Computed values

Calculations on the reaction Mo(NH3)F5* → Mo(NH2)(HF)F4* on Mo/N-terminated β-Mo2N(001) with harmonic transition-state theory on rev-vdW-DF2 (remark: this method missed its lab check on barriers; a reactant or product has no intact minimum; further bonds break past the saddle) yield a log10 of the forward rate constant in s⁻¹ (200 °C) of 7.7, a log10 of the forward rate constant in s⁻¹ (300 °C) of 8.7 and a log10 of the forward rate constant in s⁻¹ (400 °C) of 9.4.
Calculations on an O vacancy with 2 N in place of 2 O beside it near the interface of amorphous SiO2 on amorphous InGaZnO4 (1.3 Å into the amorphous InGaZnO4 from interface 1) with HSE06 (remark: one site in one model) yield a net spin moment (charge state +1) of 1 μB and a largest Hirshfeld spin of one atom, on N (charge state +1) of 0.75 μB.
Calculations on nickel adatom layer on the silicon-terminated NiSi2(111) surface (cell cross-section 1.15 nm^2) with rev-vdW-DF2 (remark: not checked against measurements; lies above a mixture of thinner and denser layers in rev-vdW-DF2) yield a mean formation energy per adsorbate (5.2 per nm², against Ni(s)) of -0.20 eV.
Calculations on TiO2 in its rutile form ((001) film, 50% of the mismatch with IrO2 accommodated elastically, space group P42/mnm) with LDA (remark: not checked against measurements) yield a strain energy relative to the stress-free cell of 11.3 meV per formula unit, a mean in-plane stress (positive if tensile) of -5.1 GPa and an imposed biaxial strain (positive if tensile) of -1.23 %.
With ωB97M-V//r2SCAN+rVV10, we obtain for the etch step HF(g) → F (on 1 In) + H (on 1 O) (HF splitting its H-F bond, starting over In and O) on amorphous InGaZnO4 with 6.9 OH per nm² (1.16 nm² cell) (remark: not checked against measurements; one patch of a glass that a learned potential made; the surface is metastable, as it has a lower form) an adsorption energy before reaction (negative if bound) of -0.56 eV and a reaction energy (from the separated reactants to the product) of -0.72 eV.
With PBEsol ΔSCF on r2SCAN+rVV10 geometries, we obtain for a C atom (in C5H9O2; bonded to 3 H and C; one of 2 alike) of reacted acetylacetone (enol) (turned into C5H9O2 (with H from the slab, on Si)) on H/Si(110) (1 ML, one H on each top Si) (θ = 0.80 nm⁻²) (remark: other products may be lower) a core-level C 1s binding energy (from the vacuum level of the adsorbate-free surface, calibrated to one measured line) of 289.48 eV.
Calculations on Ti in an interstitial position in beta-trisilicon tetranitride with DD-RSH-CAM (remark: a lower state may be missing; this method missed its lab check on levels) yield an emission width at 300 K (hole capture at charge +1) of 0.54 eV.
Calculations on Sr-for-Hf substitution at the (010)-plane 180° ferroelectric domain wall in o-phase (Pca2_1) HfO2 (tetragonal mode preserved across the wall, polar layers in registry, charge state -2, defect at (0, 0, 0) in the nonpolar parent cell, one defect per 53 Å² of wall, wall motion with O remaining inside its cation tetrahedron) with r2SCAN on r2SCAN+rVV10 geometries (remark: not checked against measurements) yield a barrier for the same area of wall without the defect of 0.282 eV.
With HSE06, we obtain for Na adatom on a freestanding 1T-phase HfS2 monolayer (remark: such sites, shapes and spins missed their lab check) a net spin moment (charge +1) of 0.0 μB, a distance from the Na atom to its nearest neighbour, S (charge +1) of 2.81 Å, a height of the Na atom above the sheet's outer atomic plane (charge +1) of 1.89 Å and a Bader charge of the Na atom (charge +1) of 0.91 e.
With LC-ωPBE-D3(BJ)/SMD//B3LYP-D4, we obtain for the aqueous cleavage of the Ga-O bond of [Ga(OH)3-OSi(OH)3]⁻ (a cluster model of a silicate of Ga) by HF (3 further explicit waters, etchant at 1 mol/L, a path on which the metal first binds the new group) (remark: this method missed its lab check; the change with temperature is unreliable; the metal has fewer neighbors than in many solids, so may react far more easily than its film; the metal may hold too few waters; ωB97M-V's barriers on metals are below measured ones; forms with a further bridge, which can be much lower, were left out) a log10 of the Eyring rate per bond in s⁻¹ (80 °C, 1 mol/L of etchant) of 4.1.
Calculations on the ledge along [010] on the (100)-oriented surface of copper (space group No. 225) (9-fold coordinated Cu atom (neighbors within 3.03 Å) on the stepped (701) surface with 12.5 Å wide terraces and unreconstructed single-layer steps) with PBEsol yield an outward displacement from the bulk site (normal to the vicinal surface) of 0.04 Å, a mean change in its bond lengths from the bulk of -0.3 % and a centre of its occupied d states (relative to the Fermi level) of -2.54 eV.
Calculations on HfO2 in the tetragonal P42/nmc structure with Ca replacing 3.12% of the cations, charge-balanced by vacancies on 1.56% of the O sites (epitaxial constraint: polar phase (111), biaxial strain +1%, orientation of lowest energy for this phase, 1 SQS, Hf31CaO63) with PBEsol (remark: not checked against measurements; the tetragonal cell is distorted, and is tetragonal only on average) yield a shortest edge of the pseudocubic cell of 5.058 Å, a middle edge of the pseudocubic cell of 5.091 Å and a longest edge of the pseudocubic cell of 5.166 Å.
With r2SCAN with HSE06 band edges, we obtain for Ar in an interstitial position in aluminium arsenide (chemical potentials referenced to the elemental phases) (remark: a lower state may be missing; not checked against measurements) a formation energy with Fermi level in mid gap of 4.68 eV and a most stable charge with Fermi level in mid gap of 0.00 e.
Calculations on the gas-phase insertion MoH2Cp2 + SiH2 → MoH(SiH3)Cp2 with transition-state theory with Eckart tunneling on r2SCAN-D4//ωB97X-D3(BJ) (remark: the same calculation in ωB97M-V missed its lab check on rates; in ωB97M-V at 300 °C it's limited by collisions, so only an upper bound; overstated, as the saddle lies below the reactants; may be far slower at low pressure) yield a log10 of the rate constant in cm³ molecule⁻¹ s⁻¹ (100 °C, high-pressure limit) of -9.4, a log10 of the rate constant in cm³ molecule⁻¹ s⁻¹ (200 °C, high-pressure limit) of -9.3, a log10 of the rate constant in cm³ molecule⁻¹ s⁻¹ (300 °C, high-pressure limit) of -9.3 and a log10 of the rate constant in cm³ molecule⁻¹ s⁻¹ (400 °C, high-pressure limit) of -9.2.
Calculations on a Zn atom (bonded to 4 O; 3.21 Å from the defect) at an O vacancy holding one H (charge +1; as H on metal; the missing O was bonded to 2 In and 1 Ga; nearest metals Ga at 1.8 Å, In at 2.2 Å, In at 2.4 Å, Ga at 3.4 Å and Zn at 3.5 Å) in amorphous indium gallium zinc oxide with an atomic ratio of In:Ga:Zn = 3:1:2 with r2SCAN (remark: such values missed their lab check; a learned potential made the glass) yield a quadrupole coupling C_Q of ⁶⁷Zn of 23.5 MHz and a field-gradient asymmetry η of 0.67.
With r2SCAN, we obtain for an O atom (bonded to 3 Ga; 3.63 Å from the defect) at an O vacancy holding two H (charge +2; as one H on metal and a hydroxyl; the missing O was bonded to 4 Ga; nearest metals Ga at 1.8 Å, Ga at 2.1 Å, Ga at 2.2 Å, Ga at 2.4 Å and Ga at 3.3 Å) in glassy Ga2O3 (remark: not checked against measurements; a learned potential made the glass; without the cell's charged background, about 0.2 eV higher per unit of positive charge; with the core hole its sign may differ) an initial-state O 1s binding-energy shift (relative to its element's mean in the defect-free film) of -0.29 eV and an initial-state O 1s binding-energy shift (relative to the same atom without the defect) of 0.42 eV.